First-principles data

1. LiScTeSe in P3m1, trigonal: r2SCAN+rVV10 net magnetization 0.0 μ_B/atom
2. bismuth phosphide in P6_3mc, hexagonal: DFT (r2SCAN) ρ_calc 7.06 g/cc, signed distance to the hull of all other phases (positive above) 126 meV per atom, cohesive energy per atom 2.71 eV atom⁻¹, DOS(EF) 0.10 per eV per atom
3. Ag3IBr2Cl2 in C2/m, monoclinic: r2SCAN+D4 calculated energy band gap 0.9 eV
4. AlRhO3 in C2/m, monoclinic: DFT (r2SCAN) net magnetization 0.0 μ_B/atom